bare (100) face of TiN, bis(ethylcyclopentadienyl)ruthenium adsorbed on a full inhibitor layer of 1-octanethiol (bound by OctSH → C8H17S* + ½ H2; 5.6 per nm²), less one molecule per cell,, 1.78 nm² periodic slab model
functional: r2SCAN+rVV10
remark: the reference layer relaxed to a lower form
nearest-neighbor distance from the molecule's C to inhibitor H: 2.55 angstrom
elevation of the precursor's Ru above the highest non-hydrogen atom of the undisturbed layer: 2.5 angstrom
Bader net charge of the adsorbate: 0.01 e

bare Cu(111), tricarbonyl(1,3-cyclohexadiene)ruthenium adsorbed on a full inhibitor layer of pyridine (bound by pyridine → C5H4N* + ½ H2; 4.7 per nm²), 1.48 nm² cell
functional: r2SCAN+rVV10
nearest-neighbor distance from the molecule's C to inhibitor H: 2.67 angstrom
elevation of the precursor's Ru above the highest non-hydrogen atom of the undisturbed layer: 3.7 angstrom
Bader net charge of the adsorbate: -0.02 e

amorphous MoO3 slab with a surface OH density of 4.1 per nm², modeling the native oxide on molybdenum, bis(ethylcyclopentadienyl)ruthenium adsorbed on a full inhibitor layer of butanethiol (bound by BuSH + OH* → C4H9S* + H2O; 4.1 per nm²), less one molecule per cell,, 1.46 nm² periodic slab model
functional: r2SCAN+rVV10
remark: one patch of a glass that a learned potential made
nearest-neighbor distance from the molecule's C to inhibitor H: 2.53 angstrom
elevation of the precursor's Ru above the highest non-hydrogen atom of the undisturbed layer: -1.4 angstrom
Bader net charge of the adsorbate: 0.16 e